Simulation summary

At the PBEsol ΔSCF on r2SCAN+rVV10 geometries level, a surface Ni atom (bonded to 4 Si, and to 2 C of the adsorbate; 0.2 Å above the adsorbate-free surface's top heavy atom) beside intact adsorbed CoCp(CO)2 on pristine (010) facet of Pnma NiSi (smallest lattice constant b) (adsorbate coverage of 0.89 per nm²) (remark: its lab check passed, but had no case like this; the thin slab distorts; the surface is metastable, as it has a lower form; partly dissociated, with a bond stretched by over 18%) shows a Ni 2p3/2 BE shift from the substrate signal of -0.54 eV.